Calculated properties

When the isolated neutral I–Ta diatomic system (lowest electronic state found, relative to the separate atoms) is calculated with scalar-relativistic MP2 (remark: not checked against measurements; lacks spin-orbit coupling, which matters here), the interaction energy at a separation of 1.1 Å is 196.2 eV, the interaction energy at a separation of 1.2 Å is 129.6 eV, the interaction energy at a separation of 1.3 Å is 86.88 eV, the interaction energy at a separation of 1.4 Å is 58.71 eV, the interaction energy at a separation of 1.5 Å is 38.47 eV and the interaction energy at a separation of 1.6 Å is 24.50 eV.